DFT results

At the DFT (PBEsol) level, neutral Se_Te (site 1 of 3) in orthorhombic Cd₈SSe₂Te₅ (space group Pmm2, No. 25) (relative to the pure elements, supercell of 32 atoms) shows a formation energy E_f of -0.39 eV.
According to DFT-LDA, Bi_Zr (4-fold site) in orthorhombic O₈TiZr₃ (space group Fmm2, No. 42) (1 in every 6 substituted) has a net spin magnetisation per cell of 0.928 μB and a maximum local spin moment of 0.155 μB.
At the PET-OMat-S (machine-learned potential) level, orthorhombic Al₂AsP (space group Pca2₁, No. 29) shows a bulk modulus B0 of 72 GPa.
According to r2SCAN meta-GGA, neutral Hᵢ in trigonal F₆MnRa₂ (space group P3̄m1, No. 164) (27 atoms per supercell) has a maximum host-atom displacement Δr_max of 0.077 angstrom.
According to MACE-MPA-0 (machine-learned potential), a neutral Hg vacancy in EuHg (space group Pm-3m) (32-atom cell, Hg-rich) has a formation energy E_f of 1.36 eV.
At the DFT-LDA level, the hexagonal TaZn₃ (0001) surface (space group P6₃/mmc, No. 194) (20.0 Å thick) (remark: doubtful: it includes the strain energy of another functional's geometry) shows an E_surf of 2.35 J/m².
At the r²SCAN-L level, Au substituting for Zn in BaIrNiZn (space group R3m) (1 in 8) shows a density of electronic states g(E) within roughly 0.4 eV on either side of the Fermi level of 0.688 states/eV per atom.
At the SevenNet-0 (machine-learned potential) level, S substituting for N in Sc3SnCN (space group P-3m1) (1 in 6) shows a ΔE_sub of 0.05 eV.
According to PET-OMat-S (machine-learned potential), AuAgSn2 (space group P21/m) has a V/N of 22.7 A^3/atom.
According to DFT (PBEsol), N substituting for O (1-fold site) in BaSrS2O8 (space group P-3m1) (1 in 24) has a net spin magnetisation per cell of 1 μB and a maximum local spin moment of 0.464 μB.
According to DFT (PBEsol), monoclinic C₄Hf₂Mo₃N₄Ta₂Zr (space group C2/m, No. 12) has a theoretical band-gap energy of 0.00 eV.
At the SG4 level, Zn_V in L10 IrV (1 in every 16 substituted) shows a density of electronic states g(E) within roughly 0.4 eV on either side of the Fermi level of 1.056 states/eV per atom.